Calculated properties

According to HSE06 with spin–orbit coupling, Ge4Se3S (P-1) has an intrinsic electron or hole concentration at 600 K of 1e+14 per cm³.
At the HSE06 with spin–orbit coupling level, CdCu$_2$S$_2$Se$_2$Sn (Fmm2) shows an intrinsic electron or hole concentration at 600 K of 5.9e+15 per cm³ and an intrinsic electron or hole concentration at 900 K of 1.9e+17 per cm³.